Calculated properties

- RbLi2Bi [Fm-3m, cubic]: DFT-LDA hole mass (harmonic mean over directions) 0.135 m_e, shear modulus (Hill average) 13.63 GPa, Young's modulus (Hill average) 34.55 GPa, elastic constant C11 58.20 GPa, elastic constant C12 8.08 GPa
- AuGaTe2 [P1]: r2SCAN meta-GGA (remark: doubtful: it relaxed to a cell whose proportions differ from the given one's by over 8%) elastic Debye temperature 118.4 K